Relaxed structures from a DFT study of C on O's site next to Ti on Hf's site in HfZrO4 (Pc); polar orthorhombic phase, Hf and Zr in alternate (001) planes, on the O site with 2 Hf and 1 Zr at a mean 2.11 Å

They can include metastable forms, forms that only their symmetry keeps from distorting, and reference structures, such as a clean host or a free molecule. Many lattices were held, and may come from another functional. Learned potentials proposed many of the starting structures, and made any amorphous part.

A supercell with the defect (1 C, 23 Hf, 95 O, 1 Ti and 24 Zr atoms, charge +1, net moment 1 μB), relaxed in HSE06:
144
Lattice="-5.2731 -10.1022 5.0861 -5.25 5.0511 -10.1482 5.2808 -5.0511 -10.1641" pbc="T T T"
Zr -0.13 -1.153 -17.827
O -1.378 -4.932 -16.517
O -1.371 0.218 -16.494
O -2.587 -2.603 -15.998
C -1.248 -2.336 -15.814
Hf -2.428 -6.215 -15.209
Hf 0.241 -3.971 -15.218
Ti -2.408 -0.806 -15.187
O -3.837 -5.234 -13.967
O -1.193 -4.871 -13.961
O -1.198 0.245 -13.984
O -3.81 -0.147 -13.936
O -4.529 -2.871 -13.473
O -4.545 -7.931 -13.416
O -1.917 -7.238 -13.431
O 0.714 -2.879 -13.449
O -1.973 -2.083 -13.286
Zr -2.766 -8.923 -12.677
Zr -5.402 -6.259 -12.65
Zr -0.145 -6.252 -12.674
Zr 2.487 -3.864 -12.696
Zr -2.766 -3.822 -12.679
Zr -0.185 -1.202 -12.707
Zr -2.779 1.218 -12.655
O -4.061 -10.305 -11.408
O -1.415 -9.924 -11.391
O -4.033 -5.227 -11.405
O 1.234 -5.235 -11.422
O -1.397 -4.869 -11.407
O 3.872 -4.846 -11.424
O -4.038 -0.167 -11.399
O -1.398 0.2 -11.411
O -3.337 -7.903 -10.877
O -0.705 -7.253 -10.866
O -5.971 -7.237 -10.851
O -3.355 -2.852 -10.859
O 1.925 -2.871 -10.883
O -5.979 -2.209 -10.888
O -0.698 -2.19 -10.853
O -3.352 2.216 -10.864
Hf 2.826 -6.22 -10.179
Hf 0.181 -3.88 -10.153
Hf -2.438 -1.173 -10.157
Hf -5.076 1.19 -10.152
Hf -2.45 -11.285 -10.134
Hf -5.046 -8.906 -10.144
Hf 0.199 -8.924 -10.134
Hf -2.435 -6.218 -10.139
Hf -5.076 -3.883 -10.143
O -3.829 -10.276 -8.893
O -1.172 -9.926 -8.868
O -3.814 -5.238 -8.883
O 1.446 -5.233 -8.895
O -6.453 -4.868 -8.879
O -1.186 -4.873 -8.887
O 4.079 -4.861 -8.911
O -3.824 -0.171 -8.889
O -6.448 0.175 -8.897
O -1.195 0.187 -8.894
O 3.394 -7.234 -8.43
O 0.71 -2.872 -8.353
O -7.174 -2.185 -8.366
O -1.914 -12.275 -8.339
O -4.541 -7.913 -8.342
O 0.783 -7.919 -8.319
O -7.192 -7.207 -8.324
O -1.888 -7.243 -8.344
O -4.549 -2.892 -8.336
O -1.928 -2.176 -8.347
O -4.559 2.191 -8.35
Zr 2.576 -8.949 -7.709
Zr -0.13 -11.268 -7.585
Zr -2.787 -8.922 -7.604
Zr -5.411 -6.228 -7.6
Zr -0.123 -6.24 -7.614
Zr -8.045 -3.858 -7.606
Zr -2.77 -3.874 -7.603
Zr 2.467 -3.855 -7.626
Zr -5.402 -1.217 -7.605
Zr -0.159 -1.18 -7.618
Zr -2.787 1.183 -7.617
O -4.056 -10.288 -6.334
O 1.234 -10.061 -6.327
O -1.439 -9.933 -6.31
O -9.299 -5.203 -6.32
O -4.028 -5.241 -6.327
O 1.263 -5.235 -6.316
O -6.67 -4.854 -6.32
O -1.384 -4.894 -6.332
O -4.011 -0.221 -6.338
O -1.416 0.187 -6.334
O -0.707 -12.262 -5.782
O -3.32 -7.911 -5.789
O -0.596 -7.27 -5.796
O -5.979 -7.242 -5.789
O -3.34 -2.875 -5.785
O 1.924 -2.86 -5.793
O -8.646 -2.782 -5.828
O -5.976 -2.21 -5.778
O -0.717 -2.203 -5.806
O -3.457 2.231 -5.808
Hf 0.184 -13.954 -5.083
Hf -2.491 -11.298 -5.07
Hf -5.083 -8.929 -5.074
Hf -7.701 -6.218 -5.062
Hf -2.431 -6.231 -5.063
Hf -5.071 -3.883 -5.061
Hf 0.187 -3.873 -5.066
Hf -2.433 -1.199 -5.075
Hf 0.057 -8.993 -4.982
O -3.844 -10.284 -3.805
O -1.234 -9.953 -3.786
O -9.096 -5.223 -3.807
O -3.807 -5.244 -3.807
O -6.456 -4.877 -3.793
O -1.18 -4.886 -3.81
O -3.831 -0.208 -3.805
O -1.205 0.18 -3.814
O -1.933 -12.288 -3.268
O -4.565 -7.919 -3.269
O -1.899 -7.265 -3.298
O -7.204 -7.228 -3.264
O -4.564 -2.883 -3.256
O 0.703 -2.85 -3.279
O -1.925 -2.184 -3.273
Zr -2.816 -8.916 -2.515
Zr -5.429 -6.243 -2.515
Zr -0.133 -6.236 -2.537
Zr -2.785 -3.866 -2.528
Zr -0.152 -1.171 -2.534
O -1.426 -9.922 -1.251
O -1.416 -4.877 -1.263
O -4.061 -10.285 -1.247
O -4.063 -5.229 -1.245
O -3.383 -7.897 -0.731
O -6.034 -7.269 -0.722
O -3.354 -2.86 -0.71
O -0.724 -2.187 -0.747
Hf -2.462 -11.273 0.018
Hf -5.104 -8.926 0.017
Hf -2.453 -6.244 -0.014
O -3.839 -10.262 1.27
O -3.819 -5.251 1.269
O -4.576 -7.903 1.806
